Computed values

Compound, Symmetry, Case, Theory, Result
tetragonal Sc5Pt4Sn, P4/mmm, -, HSE12s, density of states within about 0.2 eV of the Fermi energy 0.393 states/eV per atom
rhombohedral Ru2RhNi2Ga5, R-3m, -, DFT (r2SCAN), density of states within about 0.2 eV of the Fermi energy 0.385 states/eV per atom
orthorhombic FePtNi3, Cmcm, constrained to the FeCoNi3 lattice, SOGGA, density of states within about 0.2 eV of the Fermi energy 0.989 states/eV per atom; electron spin polarization in an energy window around EF -37.16 %; max. atomic spin moment ms 2.685 μB
TiPd, P4/nmm, -, MS2, density of states within about 0.2 eV of the Fermi energy 1.110 states/eV per atom; average Fermi velocity 2.537 10⁵ m/s
tetragonal ScCr4C4, I4/m, constrained to the YCr4C4 lattice, DFT (r2SCAN), density of states within about 0.2 eV of the Fermi energy 0.839 states/eV per atom
IrCo3, Imm2, -, DFT (PBEsol), density of states within about 0.2 eV of the Fermi energy 1.173 states/eV per atom; average Fermi velocity 2.619 10⁵ m/s; electron spin polarization in an energy window around EF -9.50 %; max. atomic spin moment ms 1.599 μB; magnetocrystalline anisotropy energy E_MCA (positive favors an easy axis) -0.664 meV atom⁻¹; magnetocrystalline anisotropy constant K (K > 0 for an easy axis) -9.291 MJ/m³
tetragonal Ca2MgPt4Ge3, P-4m2, -, hybrid DFT (HSE06), density of states within about 0.2 eV of the Fermi energy 0.459 states/eV per atom
tetragonal CeLi2In, P4/mmm, -, HSE03, density of states within about 0.2 eV of the Fermi energy 0.537 states/eV per atom; average Fermi velocity 5.014 10⁵ m/s
tetragonal TaZnTl2, P4/mmm, -, DFT (PBEsol), density of states within about 0.2 eV of the Fermi energy 0.638 states/eV per atom; average Fermi velocity 4.908 10⁵ m/s
orthorhombic Fe7Ni, Pmmm, "(100) biaxial strain, ε∥ = +2%, ε⊥ = 0", DFT (PBEsol), density of states within about 0.2 eV of the Fermi energy 1.057 states/eV per atom; electron spin polarization in an energy window around EF -22.29 %; max. atomic spin moment ms 2.635 μB; mean in-plane stress σ∥ (positive = tensile) 7.135 GPa
VCrIr6, P4/mmm, -, DFT (LDA), density of states within about 0.2 eV of the Fermi energy 0.765 states/eV per atom; electron spin polarization in an energy window around EF 37.73 %; max. atomic spin moment ms 1.604 μB
tetragonal TaNbCo2Si4, P-4m2, constrained to the TaNbCo2Al4 lattice, LAK, density of states within about 0.2 eV of the Fermi energy 0.713 states/eV per atom